First-principles data

Q: What does PBE0-D3(BJ) give for gaseous ZrCl3(iPr-amd) (iPr-amd: N,N'-diisopropylacetamidinato)?
A: The r_min(Zr–Cl), centre to ligand is 2.339 Å, the max. Zr-Cl bond length (central atom to ligand) is 2.379 Å, the r_min(Zr–N), centre to ligand is 2.177 Å, the max. Zr-N bond length (central atom to ligand) is 2.193 Å, the IAO partial charge of the central Zr atom is 1.36 e and the Bader charge of the central Zr atom is 2.45 e.

Q: What does ωB97X-D3(BJ) give for gaseous ZrCl3(NHtBu)⁺ (doublet, cation of: (tert-butylamido)trichlorozirconium)?
A: The minimum center–ligand bond length r(Zr–Cl) is 2.278 Å, the longest center-to-ligand Zr–Cl distance is 2.289 Å, the Zr–N distance is 2.219 Å, the narrowest Cl–Zr–Cl angle is 112 °, the largest chlorine–zirconium–chlorine bond angle is 115 ° and the smallest angle subtended at zirconium by its chlorine and nitrogen neighbours is 100 °.